Simulation summary

With r2SCAN, we obtain for rhombohedral UPa₃Li₃Se₈ (space group R3̄m, #166) a magnetisation of 0.24 T and a spin polarisation at Fermi level of 100 %.

Calculations on orthorhombic Mo₆Nb₅Zr (space group Immm, #71) with r2SCAN yield a states at the Fermi level per eV per atom of its element (Zr 4d) of 0.56, a states at the Fermi level per eV per atom of its element (Nb 4d) of 0.41 and a states at the Fermi level per eV per atom of its element (Mo 4d) of 0.66.

Calculations on hexagonal Sn₂In₃RhY₃ (space group P6̄2m, #189) with r2SCAN yield a field gradient Vzz (Y) of 2.11 ×10²¹ V/m², a field gradient's asymmetry (Y) of 0.51, a field gradient Vzz (Rh) of 3.57 ×10²¹ V/m², a field gradient's asymmetry (Rh) of 0.00, a field gradient Vzz (In) of -15.1 ×10²¹ V/m² and a field gradient's asymmetry (In) of 0.07.

Calculations on monoclinic Mo₄Nd₂LiKO₁₆ (space group C2/c, #15) with r2SCAN (remark: 4f levels left out) yield an energy above hull of 0.0 meV/atom and a density of 4.85 g/cm³.

Calculations on orthorhombic AlYS₃ (space group Pnma, #62) with r2SCAN yield a hole mass (along b) of 0.49 m_e, a hole mass (along a) of 1.4 m_e and a hole mass (along c) of 1.7 m_e.

Calculations on tetragonal AuCu₃Sr₂Ge₄ (space group P4̄m2, #115) with r2SCAN yield a mean Bader basin volume (Sr) of 18.0 Å³, a mean Bader basin volume (Cu) of 16.1 Å³, a mean Bader basin volume (Au) of 23.7 Å³ and a mean Bader basin volume (Ge) of 20.8 Å³.

With r2SCAN+U, we obtain for trigonal Sn₂CoBa₃O₉ (space group P3̄m1, #164) an energy above hull of 93 meV/atom, a density of 6.95 g/cm³ and a formation energy with spin-orbit coupling of -2.257 eV/atom.

With r2SCAN, we obtain for Ga17Al12 (space group I-43m) a states at the Fermi level per eV per atom of its element (Ga 4s) of 0.12, a states at the Fermi level per eV per atom of its element (Ga 4p) of 0.26 and a states at the Fermi level per eV per atom of its element (Al 3p) of 0.21.